Cd3Zn3S2Te4 (P3m1), neutral Te-on-S antisite (next to 4 Cd), 36-atom cell by GGA-PBEsol => mean radial shift ⟨Δr⟩ of the defect's first neighbours (negative if inward) 0.220 Å, maximum host-atom displacement 0.311 Å
HgZnSSe (R3m), neutral Zn vacancy defect (VZn) (next to 4 S), supercell size: 48 atoms by GGA-PBEsol => mean radial shift ⟨Δr⟩ of the defect's first neighbours (negative if inward) 0.029 Å, maximum host-atom displacement 0.295 Å
Mg2Y Laves phase, neutral Mg on the Y site (MgY), supercell size: 36 atoms by GGA-PBEsol => mean radial shift ⟨Δr⟩ of the defect's first neighbours (negative if inward) -0.004 Å, maximum host-atom displacement 0.047 Å
WHfS2Se2 (P3m1), neutral S on the Se site (SSe) (next to 3 W), supercell size: 24 atoms by rev-vdW-DF2 => mean radial shift ⟨Δr⟩ of the defect's first neighbours (negative if inward) -0.032 Å, maximum host-atom displacement 0.032 Å
AlBNSb (R3m), neutral Sb vacancy defect (VSb), supercell size: 28 atoms by GGA-PBEsol => mean radial shift ⟨Δr⟩ of the defect's first neighbours (negative if inward) -0.564 Å, maximum host-atom displacement 1.220 Å
Ir-Co-Al compound IrCoAl4 (P4/mmm), neutral Al vacancy defect (VAl), supercell size: 24 atoms by GGA-PBEsol => mean radial shift ⟨Δr⟩ of the defect's first neighbours (negative if inward) -0.059 Å, maximum host-atom displacement 0.201 Å
Ga6P5As (Pmm2), neutral P vacancy defect (VP) (site 1 of 3), supercell size: 24 atoms by GGA-PBE => mean radial shift ⟨Δr⟩ of the defect's first neighbours (negative if inward) -0.160 Å, maximum host-atom displacement 0.627 Å
IrCuAl2 (Cmme), neutral Cu vacancy, 32-atom cell by r²SCAN => mean radial shift ⟨Δr⟩ of the defect's first neighbours (negative if inward) -0.038 Å, maximum host-atom displacement 0.085 Å
Ge3Si11 (Cm), neutral Ge vacancy defect (VGe) (site 1 of 3), supercell size: 56 atoms by r²SCAN => mean radial shift ⟨Δr⟩ of the defect's first neighbours (negative if inward) -0.293 Å, maximum host-atom displacement 0.446 Å
D019 YAl3 (P6_3/mmc), neutral Y vacancy defect (VY), supercell size: 24 atoms by GGA-PBEsol => mean radial shift ⟨Δr⟩ of the defect's first neighbours (negative if inward) -0.150 Å, maximum host-atom displacement 0.248 Å
InGa3GeO8 (P1), neutral O vacancy (site 2 of 8), 26-atom cell by LDA => mean radial shift ⟨Δr⟩ of the defect's first neighbours (negative if inward) -0.063 Å, maximum host-atom displacement 0.245 Å
Mo2S3Te (P3m1), neutral Mo on the Te site (MoTe), supercell size: 24 atoms by rev-vdW-DF2 => mean radial shift ⟨Δr⟩ of the defect's first neighbours (negative if inward) -0.057 Å, maximum host-atom displacement 0.081 Å
TaSSe (P6_3mc), neutral S vacancy defect (VS), supercell size: 24 atoms by PBE+D3(BJ) => mean radial shift ⟨Δr⟩ of the defect's first neighbours (negative if inward) 0.213 Å, maximum host-atom displacement 0.402 Å
beta-Si3N4, neutral Si vacancy defect (VSi), supercell size: 28 atoms by GGA-PBEsol => mean radial shift ⟨Δr⟩ of the defect's first neighbours (negative if inward) 0.107 Å, maximum host-atom displacement 0.157 Å
GeSi2N4 (Cc), neutral Si vacancy (site 1 of 2), 28-atom cell by GGA-PBEsol => mean radial shift ⟨Δr⟩ of the defect's first neighbours (negative if inward) 0.167 Å, maximum host-atom displacement 0.262 Å
Zn4SeS3 (P-43m), neutral Se on the S site (SeS), supercell size: 32 atoms by r²SCAN => mean radial shift ⟨Δr⟩ of the defect's first neighbours (negative if inward) 0.087 Å, maximum host-atom displacement 0.087 Å